Calculated properties

Within r2SCAN+rVV10, CaSnP(1 1 0) surface (space group P4/nmm) (CaSnP termination above CaSnP) is found to have a directionally averaged tensile surface stress of 0.8 N/m.